With r²SCAN linear response, mean field, we obtain for MoTcFeB2 in Cmmm (transition: Néel) a linear-response MFA antiferromagnetic transition temperature T_N of 726 K.

With r²SCAN linear response, mean field, we obtain for Tl2TiCl5 in P4/mmm a linear-response MFA antiferromagnetic transition temperature T_N of 69 K.

With r²SCAN linear response, mean field, we obtain for NaMnP in Pnma a linear-response MFA antiferromagnetic transition temperature T_N of 881 K.

With r²SCAN linear response, mean field, we obtain for K5Co2Fe3O10 in I-42d a linear-response MFA antiferromagnetic transition temperature T_N of 1376 K.

With r²SCAN linear response, mean field, we obtain for KIr(PO4)2 in C2/m a linear-response MFA antiferromagnetic transition temperature T_N of 164 K.

Calculations on ZrMnAs2 in I-42d with r²SCAN linear response, mean field yield a linear-response MFA antiferromagnetic transition temperature T_N of 253 K.

Calculations on Rb3CrI5Cl in Amm2 (transition: Néel) with PBE linear response, mean field yield a linear-response MFA antiferromagnetic transition temperature T_N of 39 K.

Calculations on RbMnCl3 in Pm-3m (transition: Néel) with r²SCAN linear response, mean field yield a linear-response MFA antiferromagnetic transition temperature T_N of 203 K.

With r²SCAN linear response, we obtain for CsCoO2 in Fdd2 (transition: Néel) a linear-response MFA antiferromagnetic transition temperature T_N of 1180 K, a θCW (linear response) of -1155 K, a linear-response magnon bandwidth W of 187 meV and a spin-wave speed c from linear-response exchange parameters of 56.6 km s⁻¹.

With r²SCAN linear response, mean field, we obtain for HTT La2NiO4 (transition: Néel) a linear-response MFA antiferromagnetic transition temperature T_N of 595 K.

Calculations on AcCuO3 in Pm-3m with r²SCAN linear response, mean field yield a linear-response MFA antiferromagnetic transition temperature T_N of 739 K.

Calculations on RbCoO2 in I-42d with r²SCAN linear response, mean field yield a linear-response MFA antiferromagnetic transition temperature T_N of 1237 K.

Calculations on K2CoPdF6 in P4/mmm with r²SCAN linear response, mean field yield a linear-response MFA antiferromagnetic transition temperature T_N of 875 K.

Calculations on TlFeO2 in R32 with r²SCAN linear response, mean field yield a linear-response MFA antiferromagnetic transition temperature T_N of 1519 K.

With r²SCAN linear response, mean field, we obtain for YCuO3 in R-3c a linear-response MFA antiferromagnetic transition temperature T_N of 969 K.

With r²SCAN linear response, we obtain for ScTiFe4Si4 in Pmc21 (transition: Néel) a linear-response MFA antiferromagnetic transition temperature T_N of 1465 K, a θCW (linear response) of 630 K, a linear-response magnon bandwidth W of 787 meV and a spin-wave speed c from linear-response exchange parameters of 70.9 km s⁻¹.

With r²SCAN linear response, mean field, we obtain for AuRuF6 in P-1 a linear-response MFA antiferromagnetic transition temperature T_N of 208 K.

With PBE linear response, mean field, we obtain for Mn2Th4As3N4 in I4/mmm (transition: Néel) a linear-response MFA antiferromagnetic transition temperature T_N of 895 K.

Calculations on Ni3Se2S in Cmcm with r²SCAN linear response, mean field yield a linear-response MFA antiferromagnetic transition temperature T_N of 735 K.

Calculations on LiMn2Ge in Cmcm (transition: Néel) with PBE linear response, mean field yield a linear-response MFA antiferromagnetic transition temperature T_N of 969 K.

Calculations on Ba2MnTeO6 in Fm-3m (transition: Néel) with r²SCAN linear response, mean field yield a linear-response MFA antiferromagnetic transition temperature T_N of 93 K.

With r²SCAN linear response, mean field, we obtain for Ba2FeP2F in P-4m2 a linear-response MFA antiferromagnetic transition temperature T_N of 1416 K.

Calculations on Ac2NiO4 in I4/mmm with r²SCAN linear response, mean field yield a linear-response MFA antiferromagnetic transition temperature T_N of 546 K.

Calculations on FeF3 in Pnma (transition: Néel) with r²SCAN linear response, mean field yield a linear-response MFA antiferromagnetic transition temperature T_N of 677 K.